DFT results

| crystal | symmetry | method | direct absorption at 589 nm [per μm] |
|---|---|---|---|
| AgMnH2Cl8 | C2/m | r²SCAN+U+rVV10 shifted to the HSE06 gap | 16 |